First-principles data

We ran r²SCAN, of the electrons alone, at long wavelengths on cotunnite-type PbBr₂ and found that its birefringence is 0.104 and its refractive index is 2.358. As measured, it has a refractive index of 2.53 (white light). We ran r²SCAN, of the electrons alone, at long wavelengths on BeKAs (P6₃/mmc, No. 194) and found that its birefringence is 0.613 and its refractive index is 2.472. When YLi₂CsF₆ (Fm3̄m, No. 225) is calculated with HSE06, of the electrons alone, at long wavelengths, the birefringence is 0.000 and the refractive index is 1.620. When TiNa₂As₂ (Ibam, No. 72) is calculated with r²SCAN, of the electrons alone, at long wavelengths, the birefringence is 1.513 and the refractive index is 3.007. When NaSiBO₄ (P6₃, No. 173) is calculated with r²SCAN, of the electrons alone, at long wavelengths, the birefringence is 0.007 and the refractive index is 1.595. Experiment gives NaSiBO4 (isometric) a refractive index of 1.572 (at 589 nm). We ran r²SCAN, of the electrons alone on TlI₃ (R3̄m, No. 166) and found that its birefringence is 1.223 and its refractive index is 2.680. We ran r²SCAN, of the electrons alone, at long wavelengths on SrC₄O₄ (P4/m, No. 83) and found that its birefringence is 0.368 and its refractive index is 1.745. When Ra2SrCl6 (Immm) is calculated with r²SCAN, of the electrons alone, the birefringence is 0.004 and the refractive index is 1.665. When K2Be2TeS4 (C2/m) is calculated with r²SCAN, of the electrons alone, at long wavelengths, the birefringence is 0.818 and the refractive index is 2.286. When PbBrCl₃ (C2/m, No. 12) is calculated with r²SCAN, of the electrons alone, at long wavelengths, the birefringence is 0.592 and the refractive index is 2.104. We ran r²SCAN, of the electrons alone, at long wavelengths on SbBr3 (R-3) and found that its birefringence is 0.237 and its refractive index is 2.091. As measured, SbBr3 (phase not stated) has a size of the birefringence of 0.05 (at 589 nm) and a refractive index of 1.74 (at 589 nm). We ran r²SCAN, of the electrons alone, at long wavelengths on Sr(ClO2)2 (Ccce) and found that its birefringence is 0.086 and its refractive index is 1.708. We ran r²SCAN, of the electrons alone on SnICl (Pnma, No. 62) and found that its birefringence is 0.370 and its refractive index is 2.460. We ran r²SCAN, of the electrons alone, at long wavelengths on KBaP (P-62m) and found that its birefringence is 0.046 and its refractive index is 2.641. We ran r²SCAN, of the electrons alone, at long wavelengths on ScAgSe₂ (R3̄m, No. 166) and found that its birefringence is 0.195 and its refractive index is 3.058. We ran r²SCAN, of the electrons alone on ThZnN₂ (R3̄m, No. 166) and found that its birefringence is 0.088 and its refractive index is 2.478. When CsClF₂ (P6₃/mmc, No. 194) is calculated with HSE06, of the electrons alone, at long wavelengths, the birefringence is 0.194 and the refractive index is 1.397. When SrLiN (Pnma, No. 62) is calculated with r²SCAN, of the electrons alone, the birefringence is 0.015 and the refractive index is 2.390. When Li₂SiS₃ (Cmc2₁, No. 36) is calculated with r²SCAN, of the electrons alone, at long wavelengths, the birefringence is 0.094 and the refractive index is 2.023. We ran r²SCAN, of the electrons alone on Pb₂BaI₆ (P3̄1m, No. 162) and found that its birefringence is 0.211 and its refractive index is 2.148. When NaMgCl3 (R3c) is calculated with r²SCAN, of the electrons alone, at long wavelengths, the birefringence is 0.005 and the refractive index is 1.635. Experimentally, NaMgCl3 (phase not stated) has a refractive index of 1.586 (at 589 nm, least principal value). We ran HSE06, of the electrons alone, at long wavelengths on CuCsO₂ (Cmcm, No. 63) and found that its birefringence is 0.713 and its refractive index is 1.850. We ran r²SCAN, of the electrons alone, at long wavelengths on Rb₂CsI₆Br (Cm, No. 8) and found that its birefringence is 0.799 and its refractive index is 2.020. When AuNaS₂ (C2/m, No. 12) is calculated with r²SCAN, of the electrons alone, at long wavelengths, the birefringence is 1.540.